First-principles data

## orthorhombic FeAsCl (Pmn21, No. 31), under 7.5 GPa
GW (G0W0 from PBE) results
calculated band gap: 0.51 eV

## tetragonal FeSrO2 (P4/mmm, No. 123), biaxially strained by +2.4% in the (001) plane, cell otherwise fixed
DFT-PBEsol results
net magnetic moment: 0.79 μB per atom

## rhombohedral TiVCN (R3m, No. 160), uniaxial strain ∥ [1-100]: -2%
DFT-PBEsol results
mean transverse strain: 0.484 %

## TiNbN2 (C2/m)
PET-OMAD-S (machine-learned potential) results
formation energy: -1.58 eV per atom

## HfSnSe4 (P2/m)
PBE+D3(BJ) results
density of states within about 0.2 eV of the Fermi level: 0.224 states/eV per atom

## rhombohedral Al5GaN6 (R3, No. 146)
SevenNet-l3i5 (machine-learned potential) results
remark: without LO-TO splitting
highest zone-center phonon frequency: 716 cm⁻¹

## hexagonal BiSnCu2 (P-6m2, No. 187)
DFT (r2SCAN) results
density of states within about 0.2 eV of the Fermi level: 0.377 states/eV per atom

## tetragonal MoZrS8 (P422, No. 89)
DFT-PBE results
formation energy: -0.56 eV per atom